{"compound": "tetragonal Nb3TiRh2", "space_group": "No. 99", "method": "DFT-PBEsol", "remark": "without LO-TO splitting", "highest zone-center phonon [cm⁻¹]": 283}
{"compound": "tetragonal FeNi2HgN", "space_group": "No. 123", "system": "in the FeNi2ZnN lattice", "method": "SevenNet-l3i5 (machine-learned potential)", "remark": "without LO-TO splitting", "highest zone-center phonon [cm⁻¹]": 606}
{"compound": "orthorhombic Ir5Si", "space_group": "No. 65", "system": "in the Co5Si lattice", "method": "DFT-PBEsol", "remark": "without LO-TO splitting", "highest zone-center phonon [cm⁻¹]": 494}
{"compound": "tetragonal BaAgSn", "space_group": "No. 129", "method": "PET-OMat-S (machine-learned potential)", "remark": "without LO-TO splitting", "highest zone-center phonon [cm⁻¹]": 122}
{"compound": "ZnGe4O9", "space_group": "C2", "method": "HISS", "remark": "without LO-TO splitting", "highest zone-center phonon [cm⁻¹]": 988}
{"compound": "orthorhombic ZnSiAsP", "space_group": "No. 24", "method": "DFT-PBEsol", "remark": "without LO-TO splitting", "highest zone-center phonon [cm⁻¹]": 459}
{"compound": "tetragonal AgCuCdSiTe4", "space_group": "No. 82", "system": "+2% biaxial strain in (110), no Poisson relaxation", "method": "DFT-PBEsol", "remark": "without LO-TO splitting", "highest zone-center phonon [cm⁻¹]": 327}
{"compound": "Sn2SiS2Se4", "space_group": "P3m1", "system": "on the lattice of Sn2GeS2Se4", "method": "r²SCAN+D3(BJ)", "remark": "without LO-TO splitting", "highest zone-center phonon [cm⁻¹]": 441}
{"compound": "cubic Ti3InN", "space_group": "No. 221", "system": "biaxially strained by +1% in the (001) plane", "method": "PET-OMat-S (machine-learned potential)", "remark": "without LO-TO splitting", "highest zone-center phonon [cm⁻¹]": 585}
{"compound": "trigonal Ba3HfSnPbO9", "space_group": "No. 156", "system": "in the Ba3HfTiSnO9 lattice", "method": "DFT-r2SCAN", "remark": "without LO-TO splitting", "highest zone-center phonon [cm⁻¹]": 858}
{"compound": "CoCuAl4", "space_group": "R-3m", "method": "DFT-PBEsol", "remark": "without LO-TO splitting", "highest zone-center phonon [cm⁻¹]": 324}
{"compound": "Ti3AgN2", "space_group": "P63/mmc", "method": "MACE-MPA-0 (machine-learned potential)", "remark": "without LO-TO splitting", "highest zone-center phonon [cm⁻¹]": 534}
{"compound": "BaAgGa3", "space_group": "I4mm", "method": "DFT-PBEsol", "remark": "without LO-TO splitting", "highest zone-center phonon [cm⁻¹]": 173}
{"compound": "trigonal BaMgPd2Zn2", "space_group": "No. 164", "system": "+1% biaxial strain in (11-20), no Poisson relaxation", "method": "DFT-r2SCAN", "remark": "without LO-TO splitting", "highest zone-center phonon [cm⁻¹]": 234}
{"compound": "rhombohedral HfSeH2", "space_group": "No. 166", "system": "-3% biaxial strain in (0001), no Poisson relaxation", "method": "MACE-MPA-0+D3(BJ) (machine-learned potential)", "remark": "without LO-TO splitting", "highest zone-center phonon [cm⁻¹]": 1467}
{"compound": "trigonal Zn2Al2Se5", "space_group": "No. 164", "method": "rVV10", "remark": "without LO-TO splitting", "highest zone-center phonon [cm⁻¹]": 440}